| formula | space group | method | result | measured |
|---|---|---|---|---|
| Cr3ScMg2S8 | R-3m | r²SCAN | mass per unit volume 3.07 g/cm^3; energy relative to competing phases 21 meV per atom; atomisation energy per atom 4.40 eV atom⁻¹ | - |
| Pd3Y6La | P63mc | PBE | mass per unit volume 5.96 g/cm^3; energy relative to competing phases 31 meV per atom; atomisation energy per atom 4.58 eV atom⁻¹; N(EF) 1.60 per eV per atom | - |
| ZrLiGe | P4/nmm | r²SCAN | mass per unit volume 5.38 g/cm^3; atomisation energy per atom 4.38 eV atom⁻¹; N(EF) 0.48 per eV per atom | - |
| TmNaF4 | P21/m | r²SCAN | mass per unit volume 6.30 g/cm^3 | - |
| cubic BiRb3 | - | r²SCAN+rVV10 | mass per unit volume 4.40 g/cm^3; atomisation energy per atom 1.74 eV atom⁻¹ | density 4.27 g/cm³ (cubic, X-ray density) |
| NiFeO5As | C2/m | r²SCAN+U | mass per unit volume 4.41 g/cm^3 | - |
| BaB3C3 | Pm-3n | PBE | mass per unit volume 5.46 g/cm^3; energy relative to competing phases 534 meV per atom; atomisation energy per atom 6.05 eV atom⁻¹; N(EF) 0.14 per eV per atom | - |
| Pr2ZrTiAs2 | P-4m2 | r²SCAN | mass per unit volume 6.79 g/cm^3; energy relative to competing phases 79 meV per atom; N(EF) 0.37 per eV per atom | - |
| Al3AgLa2 | P6/mmm | r²SCAN | mass per unit volume 5.22 g/cm^3; energy relative to competing phases 26 meV per atom; atomisation energy per atom 4.04 eV atom⁻¹; N(EF) 0.61 per eV per atom | - |
| EuSbO4 | P2/c | r²SCAN | mass per unit volume 7.05 g/cm^3; atomisation energy per atom 4.96 eV atom⁻¹ | - |
| Bi5Mn2Ba2K | Ama2 | r²SCAN | mass per unit volume 7.09 g/cm^3; energy relative to competing phases 13 meV per atom; atomisation energy per atom 2.89 eV atom⁻¹; N(EF) 0.11 per eV per atom | - |
| CuKSe | P63/mmc | r²SCAN | mass per unit volume 4.18 g/cm^3; atomisation energy per atom 3.23 eV atom⁻¹ | - |